Computed values

formula	space group	system	method	V/N [Å3/atom]
AsBi2PSc4	#10	-	DFT-PBEsol	22.3
Pt2S2SeTe	P21/m	at 0.5 GPa	r2SCAN+D3(BJ)	20.7